{"compound": "Zr3AlO", "space_group": "#63", "system": "neutral point defect V_Zr (15-fold site), supercell of 30 atoms", "method": "LDA", "density of states N(E) averaged over approximately EF ± 0.4 eV [states/eV per atom]": 0.686}